Relaxed structures from a DFT study of a Si dangling bond (backed by two Si and one O) near the interface of La-doped HfO2/SiO2 on Si(001)

They can include metastable forms and reference structures, such as a clean host or a free molecule. Learned potentials proposed many of the starting structures, and made any amorphous part.

A reaction's end (H4Hf29La4O128Si122), relaxed in HSE06:
287
Lattice="10.8885 0 0 0 10.8885 0 -0.2157 0.2866 38.3443" pbc="T T T"
Si 7.345 1.49 0.161
Si 6.424 6.592 0.333
Si 3.551 9.462 0.3
Si 9.245 3.958 0.469
Si 4.299 4.341 0.527
Si 1.636 7.006 0.472
Si 9.938 10.024 0.523
Si 0.676 0.94 0.628
Si 5.529 2.614 1.503
Si 5.314 8.312 1.524
Si 8.01 5.499 1.707
Si 10.875 8.201 1.67
Si 2.497 0.024 1.783
Si 8.242 0.083 1.81
Si 10.747 2.768 1.825
Si 2.772 5.514 1.861
Si 4.032 1.405 2.938
Si 6.722 4.046 3.038
Si 9.438 6.866 2.993
Si 6.721 9.584 2.961
Si 1.311 4.131 3.079
Si 4.082 6.972 3.106
Si 1.252 9.525 3.176
Si 9.435 1.476 3.253
Si 5.358 0.045 4.345
Si 2.693 2.754 4.38
Si 5.396 5.49 4.385
Si 10.801 5.508 4.383
Si 8.078 8.222 4.356
Si 10.809 0.048 4.499
Si 8.042 2.808 4.524
Si 2.664 8.218 4.491
Si 4.01 4.147 5.746
Si 1.331 1.41 5.792
Si 6.677 1.393 5.786
Si 9.46 4.171 5.793
Si 1.278 6.837 5.779
Si 6.766 6.839 5.755
Si 4.032 9.601 5.781
Si 9.416 9.564 5.775
Si 5.341 2.782 7.128
Si 10.819 2.783 7.118
Si 2.64 5.474 7.121
Si 5.384 8.206 7.105
Si 10.812 8.222 7.114
Si 8.065 10.925 7.122
Si 8.115 5.515 7.159
Si 2.677 10.938 7.155
Si 4.002 1.427 8.51
Si 9.436 1.409 8.463
Si 1.28 4.133 8.489
Si 6.731 4.127 8.481
Si 4.012 6.844 8.465
Si 9.483 6.881 8.496
Si 1.292 9.569 8.49
Si 6.719 9.574 8.485
Si 10.827 0.078 9.82
Si 8.059 2.737 9.845
Si 2.609 2.76 9.844
Si -0.054 5.515 9.847
Si 5.371 5.491 9.835
Si 2.655 8.189 9.844
Si 8.104 8.233 9.817
Si 5.383 10.96 9.845
Si 9.456 4.115 11.127
Si 9.437 9.633 11.149
Si 1.27 1.419 11.243
Si 3.993 4.099 11.164
Si 6.784 6.841 11.162
Si 4.029 9.577 11.162
Si 6.687 1.417 11.283
Si 1.32 6.834 11.252
Si 8.067 5.384 12.496
Si 5.449 8.253 12.477
Si 10.771 8.254 12.473
Si 2.696 10.932 12.54
Si 5.248 2.776 12.631
Si 10.765 2.824 12.561
Si 2.675 5.391 12.597
Si 8.125 10.965 12.589
Si 4.39 6.567 13.701
Si 9.452 6.799 13.742
Si 1.158 9.72 13.809
Si 6.557 4.236 13.924
Si 6.776 9.585 13.933
Si 9.361 1.562 13.968
Si 1.297 4.028 14.025
Si 3.881 1.402 14.079
H 3.427 7.849 14.216
Si 0.234 0.543 15.086
Si 0.228 5.814 15.075
Si 7.92 7.883 15.109
Si 5.607 0.283 15.248
Si 2.272 8.226 15.168
Si 7.68 2.674 15.277
Si 1.971 2.173 15.411
O 1.425 6.895 15.425
Si 5.55 5.726 15.545
O 6.667 1.445 15.72
O 6.806 6.861 15.694
O 8.886 8.372 16.345
H 10.748 10.876 16.403
O 10.536 5.462 16.546
O 3.074 8.631 16.501
O 8.174 3.438 16.643
O 5.042 10.425 16.592
O 2.012 2.367 17.075
Si 3.79 9.792 17.373
O 2.685 10.884 17.701
Si 8.923 8.311 17.944
Si 10.533 5.628 18.132
Si 8.128 3.972 18.166
Si 1.917 1.282 18.312
O 7.26 5.323 18.384
O 9.468 9.732 18.429
O 9.893 7.099 18.54
O 7.452 7.987 18.513
O 0.38 0.814 18.601
O 9.627 4.396 18.649
O 1.112 5.601 18.797
O 4.315 9.143 18.752
O 7.504 2.805 19.068
O 5.213 6.712 19.107
Si 6.831 6.647 19.207
Si 10.322 10.68 19.429
O 2.565 1.722 19.718
Si 4.287 7.859 19.757
O 5.709 1.01 19.899
O 2.817 7.224 20.022
O 3.216 4.666 20.141
Si 2.06 5.786 20.094
Si 6.567 2.306 20.276
O 0.339 9.58 20.251
O 9.369 0.575 20.429
O 5.609 3.596 20.676
O 7.302 6.696 20.752
O 2.891 9.899 20.858
O 5.12 8.494 21.019
Hf 4.763 10.619 21.083
O 0.588 3.119 21.271
Si 4.28 4.309 21.309
O 1.071 5.683 21.402
La 9.955 7.439 21.498
Si 1.431 9.795 21.477
O 7.469 2.127 21.614
O 9.507 5.039 21.571
Hf 2.13 1.977 21.673
O 8.492 9.194 21.673
Si 0.054 4.44 21.978
Hf 8.374 0.305 22.114
O 4.92 5.585 22.062
O 1.092 0.314 22.226
Hf 6.799 8.319 22.337
O 6.344 10.421 22.346
O 3.92 0.93 22.361
O 3.484 3.416 22.383
La 7.338 4.647 22.438
O 1.107 8.56 22.42
O 7.825 6.815 23.167
O 9.631 0.587 23.552
O 0.01 4.183 23.561
O 2.659 6.819 23.692
O 10.225 7.468 23.765
O 5.3 8.135 23.83
O 1.96 1.996 23.924
Hf 4.498 6.369 23.919
O 5.803 2.464 24.124
Hf 3.995 1.736 24.247
O 6.17 5.092 24.417
Hf 1.173 7.883 24.436
O 7.564 9.118 24.355
Hf 0.472 0.815 24.53
Hf 8.657 7.491 24.987
O 1.348 9.932 24.956
O 4.17 10.788 25.041
Hf 5.877 9.717 25.299
O 0.804 6.058 25.445
Hf 10.728 4.31 25.528
O 9.011 5.497 25.586
O 10.403 2.163 25.744
Hf 6.024 3.635 25.767
O 4.186 5.901 25.861
O 4.225 2.688 26.198
O 2.241 7.954 26.295
O 9.833 8.485 26.272
O 7.741 2.99 26.426
O 4.818 8.663 26.596
Hf 2.779 9.887 26.58
O 1.939 0.885 26.726
O 6.671 10.89 26.676
O 1.53 4.033 26.806
Hf 2.324 5.962 26.785
O 7.429 7.389 26.825
O 6.321 5.033 27.326
Hf 5.403 6.851 27.364
Hf 9.19 1.986 27.455
O 9.896 4.1 27.542
Hf 8.303 5.442 27.542
Hf 3.225 1.97 27.85
O 9.694 10.916 27.772
Hf 9.016 8.787 28.03
O 4.083 10.877 27.978
O 3.797 5.964 28.298
O 1.095 6.15 28.414
O 1.737 9.567 28.444
Hf 6.167 0.334 28.562
O 9.233 6.802 28.701
O -0.119 2.145 28.81
Hf 0.698 4.067 28.803
O 7.621 1.782 28.956
O 5.05 2.108 29.081
O 7.421 9.595 29.055
O 2.53 3.377 29.155
Hf 0.361 11.062 29.186
O 5.783 7.215 29.314
O 8.026 4.645 29.432
O 10.363 9.16 29.511
O 2.283 0.922 29.598
Hf 1.16 7.74 29.721
O 3.216 8.011 29.855
Hf 3.26 10.036 29.991
Hf 6.706 3.289 30.149
Hf 4.135 6.164 30.248
O 5.268 10.197 30.171
O 5.105 4.421 30.53
O -0.042 4.632 30.658
Hf 6.471 8.61 30.656
Hf 9.096 5.89 30.808
O 2.185 5.763 30.851
O 8.118 7.614 30.915
O -0.163 7.139 31.03
O -0.089 0.535 31.184
La 3.586 2.354 31.165
O 1.501 9.254 31.214
O 6.103 2.01 31.668
O 1.187 2.899 31.766
O 7.868 4.266 31.843
Si 1.34 4.672 31.811
O 5.12 7.414 31.768
O 3.355 10.895 31.877
La 9.779 8.944 32.009
Si 0.055 1.789 32.2
O 9.451 2.346 32.317
O 7.269 9.578 32.483
O 2.947 4.295 32.566
O 9.274 6.553 32.941
Si 8.484 3.394 33.068
Hf 2.3 9.7 33.078
O 0.659 5.226 33.158
Si 6.034 1.963 33.289
Si 4.638 7.429 33.332
O 3.116 7.939 33.373
O 4.824 3.028 33.634
O 0.523 1.32 33.702
O 5.793 0.453 33.816
Si 3.979 4.442 33.8
O 4.791 5.858 33.772
O 7.383 2.566 33.912
Si 10.148 5.609 33.881
O 0.306 9.72 33.882
Si 6.493 9.852 33.887
O 9.316 4.239 34.141
O 5.516 8.556 34.108
O 3.063 10.668 34.639
Si 0.049 11.072 34.786
O 3.263 4.431 35.218
O 7.4 9.875 35.242
O 9.43 0.512 35.276
O 10.514 6.181 35.34
Si 2.619 0.397 36.032
O 2.745 2.011 36.06
O 1 10.992 36.092
Si 2.504 3.573 36.337
O 0.96 4.066 36.349
Si 8.252 10.805 36.256
Si 0.093 5.404 36.673
O 7.261 0.967 37.044
O 3.467 10.624 37.258
H 6.843 7.397 37.439
O 9.047 9.952 37.388
O 9.692 4.969 37.523
O 0.943 6.479 37.503
H 0.807 1.778 37.655
O 3.162 3.928 37.746
O 8.015 3.11 38.219
O 5.098 5.741 38.216
O 2.414 8.459 38.248
